DFT results

According to DFT-r2SCAN, C on O's site next to Si on Hf's site in monoclinic HfO2 (space group P21/c) (charge +2, on the O site with 3 Hf at 2.04 to 2.14 Å, atom: Si with 4 O at 1.72 to 1.86 Å and 1 C at 1.84 Å, part of the defect) has a Si Bader charge q (ground state) of 3.08 e.
According to HSE06 ΔSCF on r2SCAN+rVV10 geometries, a Cl atom (bonded to Mo; one of 4 alike) of intact adsorbed MoOCl4 on silanol-terminated α-quartz SiO$_{2}$(0001) slab (geminal SiOH: 9.7 nm⁻²) (adsorbed at an areal density of 0.70/nm²) (remark: its lab check passed, but had no case like this) has a binding energy E$_{b}$ of the chlorine 2p3/2 level with respect to the vacuum level of the surface without adsorbates (calibrated to one measured line) of 204.97 eV.
At the r2SCAN+rVV10//rev-vdW-DF2 level, O$_{2}$* dissociation to 2 O* on Rh(211) (remark: not checked against measurements; the slab's lower magnetic state isn't used) shows a reaction energy at infinite separation of the adsorbed species of -2.60 eV.
At the RPBE//rev-vdW-DF2 level, adsorbed CH$_{3}$C(O)CHC(CH$_{2}$)O on Co(0001) (remark: the same calculation in rev-vdW-DF2 missed its lab check) shows an energy of formation from CH$_{4}$(g), H$_{2}$O(g) and H$_{2}$(g) of 7.28 eV.
According to r2SCAN with semicore states, an In atom (bonded to 5 O at 2.07 to 2.18 Å) in amorphous-phase In$_{2}$O$_{3}$ (non-defective cell, melt-quench realization 4) (remark: such values missed their lab check, which had only other elements; a learned potential made the glass) has a C_Q (e²qQ/h) of ¹¹⁵In of 226 MHz.
At the rev-vdW-DF2 level, Ni(CH3C(CH2)CH3)(tmeda)Cl adsorbed on Al/Ni-terminated NiAl(110) (tmeda: tetramethylethylenediamine) shows a closest Cl(ads)–Al(surf) contact of 2.37 Å, a max. Ni-C bond length (adsorbate) of 2.04 Å, a largest C-C bond length inside the adsorbate of 1.52 Å, a max. Ni-N bond length (adsorbate) of 2.13 Å, a max. C-N bond length (adsorbate) of 1.49 Å and an adsorbate Ni–Cl bond length of 2.32 Å.
At the scalar-relativistic Hartree-Fock level, the isolated neutral Cl–Fe diatomic system (lowest-energy state found, with respect to the isolated atoms) (remark: not checked against measurements) shows an interaction energy at a separation of 0.2 Å of 8450.1 eV, an interaction energy at a separation of 0.25 Å of 5317.0 eV, an interaction energy at a separation of 0.3 Å of 3479.5 eV, an interaction energy at a separation of 0.35 Å of 2358.0 eV, an interaction energy at a separation of 0.4 Å of 1638.9 eV and an interaction energy at a separation of 0.45 Å of 1173.5 eV.
At the transition-state theory on rev-vdW-DF2//r2SCAN+rVV10 level, the reaction Si2H6(g) → SiH3* + SiH3* (dissociative adsorption) at the two atoms of one dimer (bare Si and bare Si) on H-passivated Si(001)-2×1, except at the reaction site, with a single Sb atom in the closest non-bonded top-layer site of the same type (hydrogen-free antimony atom, 2.36 nm² lateral cell) (remark: r2SCAN+rVV10 missed its lab check on barriers) shows a lg(k/s⁻¹), adsorbed state → TS, at 800 °C of 10.6 and a lg(k/s⁻¹), adsorbed state → TS, at 1000 °C of 10.9.
According to DFT-r2SCAN, Si on Al's site next to interstitial N in wurtzite AlN (space group P63mc) (charge 0, atom: Al with 5 N at 1.91 to 2.05 Å, 2.0 Å from the defect) has an Al Bader charge q (ground state) of 2.42 e and a change in Al Bader charge relative to the perfect crystal of 0.02 e.
At the PBE0-D3(BJ) on r2SCAN+rVV10 geometries level, the reaction Si-O + H2 → Si-H + H-O of one molecule with one Si-O bond in fluorosilicate glass (SiOF) with 7% F (modelled as Si36F8O68) (at one 1.63 Å bond picked for a low product, with the attacked Si bonded to 4 O, and the leaving O to 2 Si at an angle of 123° to the bond) (remark: not checked against measurements; the glass is a bond-switching model) shows an energy of the unreacted molecule adjacent to the bond vs. the isolated molecule and guest-free glass of -0.04 eV.
At the r2SCAN-D4/SMD//B3LYP-D4 level, B–O bond cleavage in B(OH)$_{2}$-OSi(OH)$_{3}$ (a borosilicate glass cluster model) by NH$_{3}$ in aqueous solution (3 additional explicit water molecules, 1 M etchant, associative mechanism) (remark: this method missed its lab check) shows a free energy of the product complex with respect to the isolated reactants at 25 °C of 10.8 kJ mol⁻¹.
According to HSE06 on r2SCAN+rVV10 geometries, wurtzite GaN with substitutional Ca on 6.25% of cations, charge-compensated by N vacancies on 2.08% of the N sublattice (zero stress, one Ga$_{45}$Ca$_{3}$N$_{47}$ special quasirandom structure (SQS)) (remark: this method missed its lab check) has a calculated electronic band gap (counting any defect levels) of 2.0 eV.
At the PBE0-D3(BJ) level, the gas-phase reaction Cu(dmap)2 → CuH(dmap) + CH3N(CH3)CH2C(CH3)O (dmap: 1-dimethylamino-2-propoxide) (remark: the same calculation in ωB97M-V missed its lab check on main-group barriers; the saddle lies below the separated products) shows an activation enthalpy at 298 K (one step) of 143.2 kJ mol⁻¹ and an activation entropy at 298 K and 1 bar (one step) of 7 J/(mol K).
At the DFT-r2SCAN level, a Zn atom (bonded to 4 O; 3.52 Å from the defect) at an O vacancy holding two H (charge +2; as one H on metal and a hydroxyl; the missing O was bonded to 1 In, 1 Ga and 2 Zn; nearest metals Zn at 1.7 Å, Ga at 2.0 Å, Zn at 2.1 Å, In at 3.0 Å and Ga at 3.4 Å) in amorphous phase of In-Ga-Zn-O with 3:1:2 cation stoichiometry (remark: such values missed their lab check; a learned potential made the glass; includes a lasting rearrangement of the glass) shows an electric quadrupole interaction constant C_Q(⁶⁷Zn) of 20.4 MHz and an EFG asymmetry parameter η of 0.63.
At the PBEsol + transition-state theory with r2SCAN vibrations level, the Cu adatom on Al/Cu-terminated θ-CuAl2(101) (most stable rearrangement of the surface atoms found with 1×1 periodicity) (remark: the same calculation in r2SCAN missed its lab check on pure metals' adatoms; its lowest form is Cu on Al's site plus Al adatom; a lower path may exist; this form of the face wouldn't be stable in equilibrium; the path runs obliquely to this direction) shows a log10 of the surface-defect hopping diffusivity in cm²/s at 300 °C, transverse to [-1-11] of -10.7, a decimal logarithm of the thickness-weighted surface mass diffusivity δD in cm³/s at 100 °C, across [-1-11], in the stoichiometric crystal of -26.4, a decimal logarithm of the thickness-weighted surface mass diffusivity δD in cm³/s at 300 °C, across [-1-11], in the stoichiometric crystal of -20.5 and a decimal logarithm of the thickness-weighted surface mass diffusivity δD in cm³/s at 400 °C, across [-1-11], in the stoichiometric crystal of -18.9.
At the scalar-relativistic Hartree-Fock level, an isolated pair of neutral In and Ir atoms (lowest electronic state found, relative to the separate atoms) (remark: not checked against measurements; lacks spin-orbit coupling, which matters here) shows an interaction energy at a separation of 1.1 Å of 193.0 eV, an interaction energy at a separation of 1.2 Å of 126.7 eV, an interaction energy at a separation of 1.3 Å of 83.55 eV, an interaction energy at a separation of 1.4 Å of 55.44 eV, an interaction energy at a separation of 1.5 Å of 36.82 eV and an interaction energy at a separation of 1.6 Å of 24.25 eV.
According to transition-state theory on HSE06-D3(BJ)//r2SCAN+rVV10, SiCl4 adsorbed on bare Si(100) in the p(2×2) buckled-dimer reconstruction (1.18 nm² periodic slab, gas held at 10 Pa) (remark: not checked against measurements) has a log10 of the equilibrium fractional coverage by the intact molecule at 250 °C, ignoring reactions of -6.4.
At the r2SCAN with semicore states level, a Zn atom (bonded to 4 O at 1.89 to 2.09 Å) in a-InGaZnO$_{4}$ model prepared by cooling at 3 K/ps (non-defective cell, melt-quench realization 2) (remark: such values missed their lab check; a learned potential made the glass) shows an electric quadrupole interaction constant C_Q(⁶⁷Zn) of 21.5 MHz.
According to HSE06 ΔSCF on r2SCAN+rVV10 geometries, an N atom (in C4H12NSi; bonded to 2 C and Si, and to Si of the surface) of reacted SiMe2(NMe2)2 (split into C4H12NSi (on Ge and Si) and C2H6N (on Si)) on clean p(2×2)-reconstructed Si$_{0.5}$Ge$_{0.5}$(100) surface with asymmetric dimers (adsorbed at an areal density of 0.82/nm²) (remark: not checked against measurements; one random arrangement of the alloy; other products may be lower) has a N 1s core-level shift with respect to N bound to 2 C and Si in gaseous bis(dimethylamino)dimethylsilane of 1.51 eV.
According to one-shot HSE06 on r2SCAN+rVV10 orbitals and geometries, a substrate-free film of 5 cation planes cut parallel to (110) from a halite-type GaN crystal (Fm-3m) (adsorbate-free) (remark: not checked against measurements) has an energy of the crystal that it was cut from relative to the bulk wurtzite (P63mc) phase of 971.7 meV per cation.
At the DFT-HSE06 level, the point defect Ta$_{Ga}$ in GaSb-I shows a minimum Ta–Sb interatomic distance in charge state 0 of 2.69 Å and a Ta off-site displacement, q = 0 of 0.06 Å.
At the DFT-r2SCAN level, an In atom (bonded to 5 O; 3.81 Å from the defect) at an O vacancy (charge +2; the missing O was bonded to 3 In and 1 Zn; nearest metals In at 2.4 Å, Zn at 2.5 Å, In at 2.6 Å, In at 2.6 Å and In at 3.4 Å) in amorphous phase of In-Ga-Zn-O with 2:1:1 cation stoichiometry (remark: such values missed their lab check, which had only other elements; a learned potential made the glass) shows a C_Q (e²qQ/h) of ¹¹⁵In of -180 MHz and an EFG asymmetry parameter η of 0.86.
According to a collision-limit estimate on ωB97M(2)//PBE0-D3(BJ), the gas-phase reaction In(iPr)3 → In(iPr)2 + iPr (remark: not checked against measurements) has an upper-bound log10 k(p→∞) at 200 °C, with k in s⁻¹ of -5.2, an upper-bound log10 k(p→∞) at 300 °C, with k in s⁻¹ of -0.9 and an upper-bound log10 k(p→∞) at 400 °C, with k in s⁻¹ of 2.2.
At the scalar-relativistic r2SCAN level, an isolated pair of neutral Pd and In atoms (lowest electronic state found) shows an excitation energy from the lowest to the next electron configuration found at 1.3 Å of 0.47 eV, an excitation energy from the lowest to the next electron configuration found at 1.4 Å of 0.24 eV, an excitation energy from the lowest to the next electron configuration found at 1.5 Å of 0.60 eV and an excitation energy from the lowest to the next electron configuration found at 1.6 Å of 0.85 eV.
According to PBEsol on rescaled r2SCAN geometries, a free-standing 1.8 nm thick (111) film of RhAl (space group Pm-3m) (21 atomic layers, both faces Al-terminated) (remark: this method missed its lab check on elements' work functions) has a WF of 4.62 eV.
According to r2SCAN+rVV10, one Mo atom on free-standing monolayer 1H-MoSe2 with a vacancy of one Mo and all its six Se neighbours (initial adsorption site, periodic layer of 74 atoms per supercell) has a top filled electronic level, measured from the vacuum level on the side where the atom sits of -5.38 eV and an E$_{LUMO}$ vs. vacuum level on the side with the atom of -4.74 eV.
According to r2SCAN+rVV10, Pb:HfO$_{2}$ in the non-polar Pbcn phase, with Pb on 3.12% of cation sites and compensating V_O on 1.56% of O sites (zero stress, one Hf$_{31}$PbO$_{63}$ special quasirandom structure (SQS)) has a volume per cation of 36.50 Å³.
At the r2SCAN+rVV10 level, monoclinic (P21/c) ZrO2 with Ba on 3.12% of the cation sites and compensating vacancies on 1.56% of the O sites (clamped to the polar phase's (111) plane at +3% biaxial strain, in its own lowest orientation, one quasi-random Zr31BaO63 cell) shows a Born effective charge Z* of Ba (average) of 2.90 e, a Born effective charge Z* of Zr (average) of 5.30 e and a Born effective charge Z* of O (average) of -2.65 e.
According to ωB97X-D3(BJ), the gas-phase oxidative-addition TS for RhCl(PF3)2 + N2H4 → Rh(NH2)2Cl(PF3)2 (triplet path) (remark: a structure keeps a stray imaginary mode) has an absolute frequency of the imaginary mode of 2253 1/cm, an overall charge on the first reactant's atoms by Hirshfeld (stockholder) partitioning of -0.12 e and a total spin population on the atoms of the first reactant of 1.38.
According to transition-state theory on r2SCAN+rVV10, bis(tert-butylimido)bis(dimethylamido)molybdenum adsorbed on amorphous WO$_{3}$ with 4.1 × 10¹⁴ OH/cm² (model of W native oxide) (1.46 nm² periodic slab, gas held at 10 Pa) (remark: not checked against measurements; one patch of a glass that a learned potential made) has a log10 of the equilibrium fractional coverage by the intact molecule at 250 °C, ignoring reactions of -4.3.
According to ωB97M-V//ωB97X-D3(BJ), the gas-phase dissociative electron attachment e⁻ + CH2SiMe3 → SiMe3⁻ + CH2 (parent molecule: trimethylsilylmethyl radical) (remark: not checked against measurements) has a thermochemical threshold at 0 K of 3.51 eV.
According to LAK on r2SCAN geometries, an O atom (bonded to 2 Ga and 1 Zn; 2.91 Å from the defect) at an O vacancy holding two H (charge 0; as two H on metals; the missing O was bonded to 2 In and 1 Ga; nearest metals In at 1.8 Å, Ga at 1.8 Å, In at 2.3 Å, Ga at 3.1 Å and Ga at 3.2 Å) in amorphous phase of In-Ga-Zn-O with 1:3:2 cation stoichiometry (remark: such values missed their lab check; a learned potential made the glass) has a NQCC C_Q for ¹⁷O of -3.92 MHz.